Pt2SSe3 [Cm], 2D sheet, layer count 1
functional: r²SCAN
remark: doubtful
CBM depth below vacuum: 4.59 eV

Hf2S3 [C2/m], (010) surface plane, film thickness 21.2 Å
functional: WC
remark: doubtful: it includes the strain energy of another functional's geometry
γ_surf: 0.78 J m⁻²

Sn2HfS5Se [Cm]
functional: r2SCAN+D3(BJ)
electron effective mass m*: 0.69 m_e

Ga2PdIrLa [P4/nmm], (100) surface plane, film thickness 8.5 Å
functional: r²SCAN
electronic density of states near the Fermi level (within about 0.2 eV): 0.576 states/eV per atom

Al2Ag5Au5 [C2/m], Hg atom occupying an Al lattice site (Hg_Al), substituted fraction x = 1/6
functional: GGA-PBEsol
substitution energy: 0.81 eV

In2AgAuNi [P3m1], neutral In vacancy (V_In) (next to 3 Ag, 3 Au, 3 In and 2 Ni), cell size N_atoms = 30
functional: GGA-PBEsol
electronic density of states near the Fermi level (within about 0.4 eV): 0.507 states/eV per atom

Y4Ru2Ag, (0001) film, about 8 Å thick (on the ordered crystal's own axes)
functional: optB86b-vdW+U+SOC
electronic density of states near the Fermi level (within about 0.2 eV): 0.570 states/eV per atom

Ba4SbTe2Br [I4/mmm], (100) surface, 13.8 Å film
functional: rev-vdW-DF2
ionization potential (IP): 3.51 eV